[DFT-r2SCAN] PbSiO4 [F-43m, #216]: volume = 24.0 Å³ per atom